Computed values

formula; symmetry; system; method; remark; theoretical E_gap [eV]
RuCo2Al3; P4/mmm; -; hybrid DFT (HSE06); -; 0.00
YScAl2N4; P4mm; -; TM; -; 0.29
YSeO3F; P21/m; +1.5% uniaxial strain along [100], other dimensions held; GW (G0W0@r2SCAN); -; 6.71
NaAuO2; C2/m; -; hybrid DFT (HSE06); -; 3.01
FeIn; P4/mmm; -; AM05; -; 0.00
TaMoInC; P-6m2; -; HSE03; -; 0.00
Ta5Hg; P4/mmm; -; hybrid DFT (HSE06); -; 0.00
In2AlAs2Bi; Cm; -; DFT (PBEsol); -; 0.00
LiRbKSb; F-43m; -; PBEsol+SOC; doubtful: the gap is so narrow that the bands may be crossed or inverted; 0.04
Pd2AuIn; P4/mmm; -; LDA (VWN); -; 0.00
SnGe4Se2Te3; Cm; -; AM05; -; 0.19
Ti2Pt3; C2/m; -; LDA (VWN); -; 0.00
GaAlNAs; P2221; -1% biaxial strain in the (010) plane; N12-SX; -; 0.00
ordered Ge0.5Sn0.5; Pmma; -; hybrid DFT (HSE06); -; 0.00
Li3CeBi2; P-3m1; -; hybrid DFT (HSE06); -; 0.27
Ti2MoAl5; I4/mmm; -; DFT (PBEsol); -; 0.00